Simulation summary

## Cd5STe4 (Cm), (010) surface, 9.0 Å film
r²SCAN+D4 results
remark: doubtful: it includes the strain energy of another functional's geometry
surface energy: 0.3 J/m²